Computed values

Calculations on P substituting for As (site 6 of 6) in In5GaAs6 (P3m1) (1 in 18) with SevenNet-0 (machine-learned potential) yield a ΔE_sub of 0.00 eV. With LDA, we obtain for a substitutional Sn impurity at the Ge site in tetragonal Sr₂Cu₃Ga₄Ge (P4̄m2) (site fraction 1/4) (remark: doubtful: it includes the strain energy of another functional's geometry) a ΔE_sub of 0.05 eV. With PBEsol, we obtain for Ta substituting for Pt in Pt2B (P63/mmc) (1 in 16) a ΔE_sub of -0.32 eV. With AM05, we obtain for a substitutional I impurity at the Se site in monoclinic TiSn₃S₆Se₂ (C2) (site fraction 1/4) (remark: doubtful: it includes the strain energy of another functional's geometry) a ΔE_sub of -0.38 eV. Calculations on a substitutional Sb impurity at the Sn site in cubic Nb₆IrSn (Pm3̄) (site fraction 1/4) with vdW-DF3-opt2 (remark: doubtful: it includes the strain energy of another functional's geometry) yield a ΔE_sub of -0.01 eV. Calculations on a substitutional Pb impurity at the In site (site 1 of 2) in orthorhombic InAlP₂ (Aem2) (site fraction 1/8) with PBEsol yield a ΔE_sub of 1.47 eV. With HSE06, we obtain for a substitutional N impurity at the S site (site 1 of 3) in monoclinic BaCaGeS₄ (P2₁/m) (site fraction 1/16) a ΔE_sub of 3.54 eV. With PET-OMat-S (machine-learned potential), we obtain for a substitutional Pd impurity at the Rh site in cubic MnRhCoGe (F4̄3m) (site fraction 1/8) a ΔE_sub of 0.52 eV. With HSE06, we obtain for a substitutional Mn impurity at the Au site in A15 Ta₃Au (Pm3̄n) (site fraction 1/8) a ΔE_sub of 1.18 eV. Calculations on a substitutional P impurity at the C site in monoclinic PbCO₂Cl (C2/m) (site fraction 1/8) with TM (remark: doubtful: it includes the strain energy of another functional's geometry) yield a ΔE_sub of 0.13 eV. Calculations on a substitutional S impurity at the Se site (site 3 of 5) in trigonal InGa₇Te₃Se₅ (P3m1) (site fraction 1/15) with LDA (remark: doubtful: it includes the strain energy of another functional's geometry) yield a ΔE_sub of -0.21 eV. With r2SCAN, we obtain for a substitutional Pb impurity at the Fe site in L21 FeCo₂Ge (site fraction 1/8) a ΔE_sub of 3.84 eV.